[rev-vdW-DF2] Ge2SSe (Pmn21), As substituting for S, 12.5% As: lattice constant a = 3.769 Å, lattice constant b = 10.72 Å, lattice constant c = 4.398 Å, mean distance from the doped site to its 3 nearest neighbours = 2.571 Å, change in volume per atom = -0.272 %
[DFT (PBEsol)] ordered Si0.75Ge0.25O2 (C2), neutral O vacancy (site 3 of 4), 48-atom cell, from the pure elements: formation energy = 5.18 eV